Simulation summary

An O atom (bonded to 2 In and 2 Zn; to 3 In and 1 Zn without the defect; 3.01 Å from the defect) at an O vacancy holding two H (charge 0; as two H on metals; the missing O was bonded to 3 In and 1 Zn; nearest metals In at 2.0 Å, In at 2.2 Å, In at 2.3 Å, Zn at 3.1 Å and Ga at 3.6 Å) in amorphous multicomponent oxide with In, Ga and Zn cations in a mole ratio of 2:1:1 was studied in LAK on r2SCAN geometries (remark: such values missed their lab check; a learned potential made the glass), where its quadrupole coupling C_Q of ¹⁷O equals -2.57 MHz.
An O atom (bonded to 1 In and 2 Zn; 3.19 Å from the defect) at an O vacancy (charge +2; the missing O was bonded to 2 In and 2 Zn; nearest metals Zn at 2.2 Å, In at 2.4 Å, In at 2.4 Å, Ga at 3.0 Å and Zn at 3.5 Å) in a-InGaZnO₄ was studied in r2SCAN (remark: such values missed their lab check; a learned potential made the glass; includes a lasting rearrangement of the glass), where its quadrupole coupling C_Q of ¹⁷O equals 5.96 MHz and its field-gradient asymmetry η equals 0.61.
An O atom (bonded to 1 Ga and 3 Zn; 2.85 Å from the defect) at an O vacancy holding two H (charge 0; as two H on metals; the missing O was bonded to 2 Ga and 2 Zn; nearest metals Zn at 1.8 Å, Ga at 2.0 Å, Ga at 2.1 Å, Zn at 2.3 Å and Ga at 3.3 Å) in amorphous Ga-Zn oxide (Ga:Zn = 5:1) was studied in r2SCAN (remark: such values missed their lab check; a learned potential made the glass; the sign means little, as η is near 1), where its quadrupole coupling C_Q of ¹⁷O equals 3.54 MHz and its field-gradient asymmetry η equals 0.90.
An O atom (bonded to 1 In and 3 Zn at 2.01 to 2.20 Å) in amorphous multicomponent oxide with In, Ga and Zn cations in a mole ratio of 5:1:3 (quenched structure 3, no defects) was studied in HSE06 on r2SCAN geometries (remark: such values missed their lab check; a learned potential made the glass), where its quadrupole coupling C_Q of ¹⁷O equals 2.29 MHz.
Within LAK on r2SCAN geometries, an O atom (bonded to 1 Ga and 3 Zn; 3.16 Å from the defect) at an O vacancy (charge +2; the missing O was bonded to 2 Ga and 1 Zn; nearest metals Zn at 2.6 Å, Ga at 3.0 Å, Zn at 3.1 Å, Ga at 3.1 Å and In at 3.1 Å) in amorphous multicomponent oxide with In, Ga and Zn cations in a mole ratio of 1:1:4 (remark: such values missed their lab check; a learned potential made the glass; includes a lasting rearrangement of the glass) is found to have a quadrupole coupling C_Q of ¹⁷O of -3.61 MHz.
An O atom (bonded to 1 Ga and 2 Zn at 1.85 to 1.93 Å) in amorphous multicomponent oxide with In, Ga and Zn cations in a mole ratio of 4:2:3 (quenched structure 2, no defects) was studied in r2SCAN with semicore states (remark: such values missed their lab check; a learned potential made the glass), where its quadrupole coupling C_Q of ¹⁷O equals 5.86 MHz.
An O atom (bonded to 2 Ga and 1 Zn at 1.83 to 2.07 Å) in amorphous In-Ga-Zn oxide (In:Ga:Zn = 1:4:1) (defect-free, quenched sample 1) was studied in r2SCAN (remark: such values missed their lab check; a learned potential made the glass), where its quadrupole coupling C_Q of ¹⁷O equals 4.77 MHz and its field-gradient asymmetry η equals 0.86.
An O atom (bonded to 2 In and 1 Zn; to 3 In and 1 Zn without the defect; 2.40 Å from the defect) at an O vacancy holding one H (charge -1; as H on metal; the missing O was bonded to 3 In and 1 Ga; nearest metals Ga at 1.6 Å, In at 2.2 Å, In at 2.4 Å, In at 2.5 Å and Ga at 3.4 Å) in amorphous multicomponent oxide with In, Ga and Zn cations in a mole ratio of 2:1:2 was studied in LAK on r2SCAN geometries (remark: such values missed their lab check; a learned potential made the glass; it may ionize in a larger cell; metals trap two of the electrons, and in HSE06 such forms are almost never as stable as charge +1; includes a lasting rearrangement of the glass), where its quadrupole coupling C_Q of ¹⁷O equals 4.59 MHz.
An O atom (bonded to 1 In and 2 Zn at 1.97 to 2.11 Å) in amorphous multicomponent oxide with In, Ga and Zn cations in a mole ratio of 1:3:6 (quenched structure 3, no defects) was studied in HSE06 on r2SCAN geometries (remark: such values missed their lab check; a learned potential made the glass), where its quadrupole coupling C_Q of ¹⁷O equals 4.80 MHz.
Within r2SCAN, an O atom (bonded to 3 Ga; 2.65 Å from the defect) at interstitial H (charge -1; as H on metal; nearest metals Ga at 1.6 Å, Ga at 2.0 Å, Ga at 2.7 Å, Ga at 2.8 Å and Ga at 3.2 Å) in amorphous Ga2O3 (remark: such values missed their lab check; a learned potential made the glass; usually not the lowest form at this charge) is found to have a quadrupole coupling C_Q of ¹⁷O of 5.37 MHz and a field-gradient asymmetry η of 0.12.
An O atom (bonded to 1 In, 1 Ga and 1 Zn; 2.40 Å from the defect) at interstitial H (charge +1; as a hydroxyl; nearest metals Ga at 2.4 Å, Zn at 2.5 Å, Ga at 3.1 Å, In at 3.2 Å and Zn at 3.7 Å) in amorphous In-Ga-Zn oxide (In:Ga:Zn = 3:2:1) was studied in r2SCAN (remark: such values missed their lab check; a learned potential made the glass), where its quadrupole coupling C_Q of ¹⁷O equals 3.15 MHz and its field-gradient asymmetry η equals 0.76.
An O atom (bonded to 2 In and 1 Ga; 2.86 Å from the defect) at an O vacancy holding one H (charge +1; as H on metal; the missing O was bonded to 1 In and 2 Ga; nearest metals Ga at 2.1 Å, In at 2.3 Å, Ga at 2.7 Å, Ga at 3.3 Å and In at 3.5 Å) in amorphous In-Ga-O with In:Ga = 3:1 was studied in LAK on r2SCAN geometries (remark: such values missed their lab check; a learned potential made the glass), where its quadrupole coupling C_Q of ¹⁷O equals 4.73 MHz.
Within r2SCAN with semicore states, an O atom (bonded to 3 In and 1 Ga at 2.09 to 2.29 Å) in amorphous multicomponent oxide with In, Ga and Zn cations in a mole ratio of 2:2:1 (quenched structure 5, no defects) (remark: such values missed their lab check; a learned potential made the glass) is found to have a quadrupole coupling C_Q of ¹⁷O of -2.12 MHz.
An O atom (bonded to 4 In at 2.07 to 2.21 Å) in a-In₂O₃ (quenched structure 3, no defects) was studied in r2SCAN (remark: such values missed their lab check; a learned potential made the glass; the sign means little, as η is near 1), where its quadrupole coupling C_Q of ¹⁷O equals 2.78 MHz and its field-gradient asymmetry η equals 0.97.
An O atom (bonded to 3 In and 1 Zn; 3.15 Å from the defect) at an O vacancy holding one H (charge +1; as H on metal; the missing O was bonded to 1 In and 3 Zn; nearest metals Zn at 1.7 Å, In at 2.2 Å, Zn at 2.4 Å, Zn at 2.5 Å and In at 3.3 Å) in amorphous In-Zn-O with In:Zn = 1:1 was studied in HSE06 on r2SCAN geometries (remark: such values missed their lab check; a learned potential made the glass), where its quadrupole coupling C_Q of ¹⁷O equals 1.06 MHz.
Within HSE06 on r2SCAN geometries, an O atom (bonded to 2 Ga and 1 Zn; 3.08 Å from the defect) at an O vacancy holding one H (charge -1; as H on metal; the missing O was bonded to 3 Ga; nearest metals In at 1.6 Å, Zn at 1.7 Å, In at 2.6 Å, Ga at 2.7 Å and Zn at 3.9 Å) in amorphous multicomponent oxide with In, Ga and Zn cations in a mole ratio of 1:2:1 (remark: such values missed their lab check; a learned potential made the glass; metals trap two of the electrons, and in HSE06 such forms are almost never as stable as charge +1) is found to have a quadrupole coupling C_Q of ¹⁷O of -4.63 MHz.